Computed values

r2SCAN+rVV10 predicts that VOBr (R3̄m) has a calculated density of 5.10 g/cm3 and a cohesion energy of 5.06 eV atom⁻¹. Experiment gives VOBr (Pmmn) a density of 4.53 g/cm³ (X-ray density).
HSE06 gives Co₃TlTeO₈ (R3̄m) a calculated Eg of 3.01 eV.
PBE gives TaAcO₄ (I4₁/a) a calculated density of 8.38 g/cm3, a signed distance to the hull of all other phases (positive above) of -66 meV per atom and a cohesion energy of 7.28 eV atom⁻¹.
r2SCAN predicts that FeMoS₃O₁₂ (R3̄) has a net magnetic moment μ of 0.12 Bohr magnetons per atom.
r2SCAN predicts that Li4SnS4 (I-42m) has a V/N of 21.4 Å^3/atom.
r2SCAN predicts that Pd₄Gd (I4/m) has a calculated density of 11.32 g/cm3, a signed distance to the hull of all other phases (positive above) of 65 meV per atom, a cohesion energy of 4.70 eV atom⁻¹ and a density of states at the Fermi level of 0.39 per eV per atom.
r2SCAN predicts that Rh₃Y₂La₅ (I2₁3) has an E_f of -0.54 eV atom⁻¹.
r2SCAN+U predicts that MoP₂O₇ (C2) has a calculated lowest direct bandgap of 1.68 eV.
r2SCAN gives MnBa₃O₄ (Fm3̄m) an E_f of -2.23 eV atom⁻¹.
PBE predicts that HgSrSiS₄ (Ama2) has a net magnetic moment μ of 0.00 Bohr magnetons per atom.
HSE06 gives LiOH·H2O (P1) a calculated Eg of 6.66 eV.
r2SCAN gives VNbB₄ (Immm) an incompressibility of 274 GPa.
r2SCAN+U predicts that Mn₄AsBr₅ (P1) has a calculated Eg of 2.57 eV.
r2SCAN+U+rVV10 gives VCrTeBr₃ (Ima2) (remark: the magnetic order is undecided) a largest local moment of 3.24 μ_B, a volume magnetization μ0M of 0.00 T and a magnetic energy difference ΔE = E_other − EFM (lowest-energy other order) of -1 meV per magnetic atom.
r2SCAN gives RbEuCl3 (Pnma) a net magnetic moment μ of 1.40 Bohr magnetons per atom.
r2SCAN predicts that MnLaBaO₄ (I4mm) has a calculated lowest direct bandgap of 0.88 eV.
r2SCAN gives CuCsTe (Pnma) a V/N of 42.4 Å^3/atom.
r2SCAN predicts that CoWB₂ (Pnma) has a net magnetic moment μ of 0.04 Bohr magnetons per atom.
r2SCAN+rVV10 predicts that NpCoTe (F4̄3m) has a calculated density of 11.24 g/cm3, a signed distance to the hull of all other phases (positive above) of 304 meV per atom and a cohesion energy of 4.67 eV atom⁻¹.
r2SCAN gives Mn₂NbGe₂ (I4/mmm) a V/N of 15.0 Å^3/atom.
PBEsol+DMFT at 600 K with a fixed double counting predicts that LaCo2B2 (I4/mmm) (double counting: fixed, kelvin: 600) has a magnetic-ion character at the poorer band edge in DMFT, set to 0 if gapless or if a wide band determines the gap of 0.0 %.
r2SCAN gives AuCu3-type YIn3 (Pm-3m) (no spin) an E_f of -0.53 eV atom⁻¹.
r2SCAN+rVV10 predicts that CsICl2 (P4/mmm) has a calculated density of 3.30 g/cm3, a signed distance to the hull of all other phases (positive above) of 73 meV per atom and a cohesion energy of 2.53 eV atom⁻¹. Experimentally, CsICl2 (R-3m) has a density of 3.86 g/cm³.
r2SCAN predicts that CrCuRbF₆ (C2) has a largest local moment of 2.36 μ_B, a volume magnetization μ0M of 0.00 T and a magnetic energy difference ΔE = E_other − EFM (lowest-energy other order) of -16 meV per magnetic atom.
r2SCAN+D4 gives I₂O₅ (Pc) a calculated lowest direct bandgap of 3.58 eV.
r2SCAN gives TlFeS2 (C2/m) a calculated lowest direct bandgap of 1.41 eV.
r2SCAN+D4 predicts that Cd₃SbTeSe₃I (P6₃mc) has a calculated density of 5.52 g/cm3 and a signed distance to the hull of all other phases (positive above) of 38 meV per atom.
r2SCAN gives Ga₃CuMn₄ (I4/mmm) a calculated density of 7.21 g/cm3, a signed distance to the hull of all other phases (positive above) of 49 meV per atom, a cohesion energy of 3.33 eV atom⁻¹ and a density of states at the Fermi level of 0.83 per eV per atom.
r2SCAN+U gives FeNi₂Cl₆ (P4₂/mnm) a net magnetic moment μ of 0.00 Bohr magnetons per atom.
r2SCAN gives NiFe₃As₄ (P2₁/m) an E_f of -0.08 eV atom⁻¹.
r2SCAN gives Fe₇Ge (Im3̄m) a V/N of 11.9 Å^3/atom.
DD-r2SCANH gives NaClO₄He₄ (F4̄3m) a calculated Eg of 13.48 eV.